Simulation summary

At the r²SCAN level, a Ga atom (bonded to 4 O; 3.47 Å from the defect) at an O vacancy (charge 0; the missing O was bonded to 2 In and 2 Zn; nearest metals Zn at 1.7 Å, In at 1.7 Å, In at 2.3 Å, Zn at 3.0 Å and Ga at 3.5 Å) in amorphous 1:1:2 indium-gallium-zinc oxide (remark: not checked against measurements; a learned potential made the glass; the structure isn't a minimum in HSE06; with the core hole its sign may differ) shows an initial-state ΔBE(Ga 1s) vs. the Ga mean in the defect-free film of 0.17 eV and an initial-state Ga 1s core-level binding energy shift relative to the same atom in the defect-free structure of 0.05 eV.
At the ωB97M-V/SMD//B3LYP-D4 level, the aqueous cleavage of the Si-N bond of Si(OPO(OH)2)(OH)2-NHSiH3 (a cluster model of nitride in phosphoric acid) by acid hydrolysis with H3O⁺ (3 further explicit waters, etchant at 1 mol/L, associative path) (remark: this method missed its lab check; the change with temperature is unreliable; ωB97M-V's Si-N barriers are far below those from measured etch rates) shows a Δ‡G at 80 °C (greatest increase from the reactants or any preceding local minimum) of 35.0 kJ mol⁻¹, a log10 of the reaction rate per bond in 1/s from the Eyring equation at 80 °C with 1 M etchant of 7.7, a Δ‡G at 160 °C (greatest increase from the reactants or any preceding local minimum) of 52.6 kJ mol⁻¹ and a log10 of the reaction rate per bond in 1/s from the Eyring equation at 160 °C with 1 M etchant of 6.6.
At the optB88-vdW//r2SCAN+rVV10 level, the reaction [C6H6N]* + TaCl5 → Cl* + [C6H6N]TaCl4 at a full inhibitor layer of aniline (bound by aniline → C6H6N* + ½ H2; 5.4 per nm²) on clean Cu(111) (in-plane cell area 1.48 nm²) (remark: not checked against measurements; a lower path may exist; an inhibitor lifts off the surface, over an unknown barrier; the top may be a constrained point on the way into the layer) shows an energy of the transition state with respect to the separated reactants of 5.89 eV.
At the HSE06 + Boltzmann transport with a constant mean free path level, L12 MgAg3 (r2SCAN-optimized geometry) (remark: the same calculation in r2SCAN missed its lab check) shows an ordinary low-field Hall coefficient RH at 295 K (negative for electrons) of -0.328 ×10⁻¹⁰ m³/C.
According to r²SCAN, the Sn_In defect in InN (indium mononitride) has a net atomic charge of Sn from Bader analysis, defect charge state +1 of 2.00 e.
At the harmonic transition-state theory on RPBE//rev-vdW-DF2 level, the reaction Ru(Me-amd)2(CO)2* + H* → Ru(Me-amd)(CO)2* + HMe-amd* on Ru(10-15) (HMe-amd: N,N'-dimethylacetamidine, Me-amd: N,N'-dimethylacetamidinate) (remark: a lower path, on which other bonds change too, may exist; only an estimate, as no saddle converged; further bonds break past the saddle) shows a log10 of the forward rate constant in site⁻¹ s⁻¹ at 200 °C and unit coverages of 3.1, a log10 of the forward rate constant in site⁻¹ s⁻¹ at 300 °C and unit coverages of 5.0, a log10 of the forward rate constant in site⁻¹ s⁻¹ at 400 °C and unit coverages of 6.4 and a log10 of the reverse rate coefficient in s⁻¹ per surface site at 300 °C, for unit coverages of the reacting species of -8.2.
According to CCSD(T)//ωB97X-D3(BJ), the gas-phase dissociative electron attachment e⁻ + SbH2(OiPr) → SbH2⁻ + OiPr (remark: not checked against measurements) has a thermodynamic threshold (T = 0 K) of 1.53 eV.
At the r2SCAN+rVV10 level, the reaction [C4H10O3P]H* + Hf(NMe2)4 → [C4H10O3P]Hf(NMe2)3* + HNMe2 (Hf(NMe2)4 = tetrakis(dimethylamido)hafnium) at a full inhibitor layer of butylphosphonic acid (bound by BuPO3H2 + OH* → PC4H10O3* + H2O; 4.5 per nm²) on hydroxylated m-ZrO2(-111) with 4.5 bridging OH/nm² (in-plane cell area 1.33 nm²) (remark: not checked against measurements; an unconfirmed saddle; the reference layer relaxed to a lower form) shows an energy of the transition state with respect to the separated reactants of -0.46 eV and an activation barrier from the adsorbed state of 0.31 eV.
According to CCSD(T)//PBE0-D3(BJ), the gas-phase reaction GeCl3(SMe) → GeCl3 + SMe (remark: not checked against measurements) has a bond dissociation enthalpy, ΔH_298 of 302.8 kJ mol⁻¹.
According to r2SCAN-D4//ωB97X-D3(BJ), the gas-phase protolysis Ru(EtCp)(dmpd) + HCl → Ru(EtCp)Cl + Hdmpd (Hdmpd: 2,4-dimethyl-1,3-pentadiene, dmpd: 2,4-dimethylpentadienyl) (remark: the same calculation in ωB97M-V missed its lab check on activation energies) has a H(TS) − ΣH(isolated starting reactants) at 298 K for step 2 of 2 on the singlet path of 37.7 kJ mol⁻¹.
At the RPBE level, Ti–vacancy pair on the Si sublattice in Ti5Si3 (pentatitanium trisilicide) in P6_3/mcm, hexagonal (remark: the same calculation in r2SCAN missed its lab check on diffusion in compounds) shows a c-axis migration barrier of 2.15 eV, a Q∥c (formation plus migration), stoichiometric crystal at 300 °C of 5.31 eV and a diffusion barrier along [001] with the lowest metastable state along the pathway as the energy zero of 2.09 eV.
According to RPBE at r2SCAN's lattice, a nearest-neighbor F_i–H_i pair in InGaZnO4 (indium gallium zinc oxide) in P2/m, monoclinic (Ga and Zn ordered in rows, charge 0, C1 symmetry, local vibrational mode: the 3rd highest of 6, a bend or wag of H across its bond to O) has a harmonic vibrational frequency (84-site supercell, single k-point) of 840 cm^-1.
At the RPBE + transition-state theory with a kT/h prefactor level, a Ga DB backed by three N atoms near the interface of SiO2 with the polar faces of GaN (0.7 Å into the GaN from interface 1, the Ga face, (0001), of GaN against SiO2, total charge 0, reaction: Ga• + H2 → Ga-H + H) (remark: one path at one site in one model; the released atom ends up bonded, not free; not checked against measurements) shows a log10(k_rev/s⁻¹) with zero-point energy correction at 125 °C of 7.8 and a log10(k_rev/s⁻¹) with zero-point energy correction at 400 °C of 10.1.
According to HSE06 ΔSCF on r2SCAN geometries, Mg on Si's site in alpha-quartz SiO2 in P3221 (charge -2, atom: Si with 4 O at 1.55 to 1.65 Å, 3.1 Å from the defect) (remark: such values missed their lab check; the frozen core may make Si's shifts 10 to 20% too large) has a change in silicon 2p binding energy from its perfect-crystal value of -2.64 eV.
According to LAK on r2SCAN geometries, an O atom (bonded to 2 In and 1 Ga; 3.99 Å from the defect) at an O vacancy holding one H (charge -1; as H on metal; the missing O was bonded to 4 Ga; nearest metals Ga at 1.7 Å, Ga at 2.0 Å, Ga at 2.2 Å, Ga at 2.2 Å and Ga at 3.3 Å) in non-crystalline In-Ga oxide of metal composition In:Ga = 1:2 (remark: such values missed their lab check; a learned potential made the glass; it may ionize in a larger cell; metals trap two of the electrons, and in HSE06 such forms are almost never as stable as charge +1) has a ¹⁷O quadrupolar coupling constant C_Q of 5.86 MHz.
At the PBEsol ΔSCF on r2SCAN+rVV10 geometries level, an F atom (bonded to Ti of the surface) of reacted octafluorocyclobutane (split into F (on Ti), C4F5 (on Ti) and 2 × F (on Si and Ti)) on bare C54-phase TiSi2(001) (areal coverage of 0.64 per square nanometer) (remark: not checked against measurements; the thin slab distorts; the surface is metastable, as it has a lower form; other products may be lower) shows a BE(F 1s) + Φ(adsorbate-free surface) − BE(F 1s, F bonded to C in C4F8 gas) of -7.20 eV.
At the rev-vdW-DF2 level, the reaction CH4* → CH3* + H* on Al/Ni-terminated NiAl(110) precovered with 5.3 CH3 per nm² (slab cell with a surface area of 0.94 nm²) (remark: not checked against measurements) shows a reaction energy with each species adsorbed separately of 0.54 eV.
According to PBEsol on r2SCAN geometries, an extra Ru atom in amorphous Ta2O5 (charge +2, Fermi level at mid-gap, mean over cells' lowest sites) (remark: not checked against measurements; a learned potential made the glass) has an E_sol (ref. bulk Ru) of 1.43 eV and a solution energy relative to an isolated Ru atom of -6.34 eV.
According to transition-state theory on PBE0-D3(BJ), the gas-phase reaction La(nPr)3 → LaH(nPr)2 + propene (remark: not checked against measurements; the saddle lies below the separated products) has a decadic logarithm of k∞ in s⁻¹ at a temperature of 200 °C of 4.5, a decadic logarithm of k∞ in s⁻¹ at a temperature of 300 °C of 6.2 and a decadic logarithm of k∞ in s⁻¹ at a temperature of 400 °C of 7.3.
At the r2SCAN+rVV10 level, the etch step (*N)2(*NH)SnF + H2O(g) → (*N)2SnF(OH)···*NH2 (H2O adding across the Sn-N back bond (to *NH); Sn in place of the reacting Si atom) on β-Si3N4(0001) with NH2 and NH coverages of 6.0 and 6.0 nm⁻² (A_cell = 1.50 nm²) (remark: charges from the smooth valence density) shows a total Bader charge of the gas-derived atoms at the transition state of -0.06 e and a q_Bader summed over the atoms from the gas (adsorbed product state) of -0.14 e.
According to r2SCAN with HSE06 band edges + a hydrogenic model with r2SCAN's band mass, the F_O defect in ZnO (zinc monoxide) (remark: the host's gap may be too narrow; this method missed its lab check) has a (0/+1) donor level above the valence band of 2.51 eV and a (0/+1) donor level below the conduction band of 0.03 eV.
According to HSE06-D3(BJ)//r2SCAN+rVV10 with a ωB97M-V cluster correction, the etch step (*Si)(*SiH)2Si(OH) + H2O(g) → (*SiH)2Si(OH)2 + *SiH (H2O breaking the Si-Si back bond) on Si(110), with one H on each top Si atom (1.25 nm² cell) (remark: r2SCAN+rVV10 missed its lab check on barriers) has an activation energy from the adsorbed state of 1.47 eV, an energy of the transition state with respect to the infinitely separated reactants of 1.13 eV and a backward activation energy Ea,b of 1.67 eV.
According to r2SCAN+rVV10//rev-vdW-DF2, scission of BBB* into B2* and B* on γ-TiAl(110) terminated by Al (remark: the same calculation in rev-vdW-DF2 missed its lab check; the saddle has no imaginary mode on a rigid slab; the surface itself rearranges; the slab's lower magnetic state isn't used) has an Ea from the adsorbed reactant of 1.48 eV.
At the B2GP-PLYP-D3(BJ)//ωB97X-D3(BJ) level, dissociative electron attachment to gas-phase SiClBr3 yielding Cl⁻ and SiBr3 (remark: not checked against measurements) shows a thermodynamic threshold (T = 0 K) of 0.91 eV.
According to optB88-vdW//r2SCAN+rVV10, the reaction Ru(EtCp)2 → Ru(EtCp)* + EtCp* (Ru(EtCp)2 = bis(ethylcyclopentadienyl)ruthenium) on clean Mo(110) (in-plane cell area 1.12 nm²) (remark: not checked against measurements) has a ΔE_rxn (separated reactants → adsorbed products, surface annealed) of -3.95 eV.
At the B3LYP-D4/C-PCM with no outer waters level, Cu(C3H2O4)(OH)²⁻ (aq) (T-shaped, singlet, ligand bound by 2 carboxyl O; ligand, in any protonation state: malonate) shows an O–H bond length for the most positively charged H of 0.967 Å, a ZPVE of 171.5 kJ mol⁻¹ and a copper coordination number (CN) of 3.
At the PBEsol level, wurtzite GaN with Lu on 16.7% of the cation sites ((0001) film at -1% biaxial strain, one quasi-random Ga40Lu8N48 cell, single domain) (remark: not checked against measurements) shows an elastic stiffness C11 of 298 GPa, an elastic stiffness C12 of 139 GPa, an elastic stiffness C13 of 114 GPa, an elastic stiffness C33 of 299 GPa and an elastic stiffness C44 of 72 GPa.
At the HSE06 level, wurtzite Al0.67Sc0.33N with Be on 12.5% of the cation sites and compensating vacancies on 4.17% of the N sites (stress-free, one quasi-random Al26Sc16Be6N46 cell, single domain) (remark: not checked against measurements) shows an elastic stiffness C11 of 274 GPa, an elastic stiffness C12 of 139 GPa, an elastic stiffness C13 of 121 GPa, an elastic stiffness C33 of 174 GPa and an elastic stiffness C44 of 99 GPa.
At the ωB97X-D3(BJ) level, gaseous Ru(allyl)2(CO)⁺ (doublet, cation of: bis(allyl)(carbonyl)ruthenium) shows a shortest centre–ligand Ru–C bond distance of 1.942 Å, a longest Ru(center)–C(ligand) distance of 2.249 Å, a C-Ru-allyl angle of 111 degrees and an allyl-Ru-allyl angle of 137 degrees.
At the r2SCAN+rVV10 level, the reaction HfCpCl3 → Hf(C5H5)Cl2* + Cl* (HfCpCl3 = trichloro(cyclopentadienyl)hafnium) on a-HfO2 with an OH site density of 6.7 sites/nm² (in-plane cell area 1.19 nm²) (remark: this method missed its lab check on barriers; one patch of a glass that a learned potential made) shows an activation barrier from the adsorbed state of 0.69 eV and an energy of the transition state with respect to the separated reactants of -1.72 eV.
According to transition-state theory on optB88-vdW//r2SCAN+rVV10, HfCl4 adsorbed on a full inhibitor layer of butylphosphonic acid (bound by BuPO3H2 + OH* → PC4H10O3* + H2O; 5.4 per nm²), less one molecule per cell, on amorphous Al2O3 with 7.2 OH per nm² (1.11 nm² cell, gas at 10 Pa) (remark: not checked against measurements; it binds more strongly between the inhibitors; one patch of a glass that a learned potential made; rates may be too high at low temperature; the reference layer relaxed to a lower form; the slab has a lower form; with estimated vibrations) has a log10 θ_mol,eq (fractional, non-reactive) at 250 °C of -4.5.
According to scalar-relativistic CCSD(T), the isolated neutral Cr–Lu diatomic system (lowest-lying state found, central collision (b = 0), energy in the centre-of-mass frame) (remark: not checked against measurements; less sure, as one determinant describes the pair poorly) has a minimum internuclear distance at a collision energy of 1 eV of 1.948 Å, a minimum internuclear distance at a collision energy of 3 eV of 1.732 Å and a minimum internuclear distance at a collision energy of 10 eV of 1.506 Å.